Crystal & Space group & System & Theory & Remark & Result \\
\hline
double perovskite Ba$_{2}$LiO$_{6}$Re (110) surface & Fm$\bar{3}$m & 11.4 Å film & MACE-MPA-0+D3(BJ) (machine-learned potential) & - & E$_{surf}$ 0.95 J/m2 \\
B$_{2}$NbTa & Amm2 & - & DFT (PBEsol) & - & DOS within ~0.4 eV of E$_{F}$ 0.217 states/eV per atom \\
anti-ThCr2Si2-type BiLa$_{2}$O$_{2}$ (100) surface & - & 4.1 Å film & DFT (r2SCAN) & doubtful: it includes the strain energy of another functional's geometry & E$_{surf}$ 0.78 J/m2 \\
HfS$_{5}$SeSn$_{2}$ & Cm & two-dimensional (2D) nanosheet, 1 layer & HSE06@PBE & doubtful & ionization energy 6.85 eV \\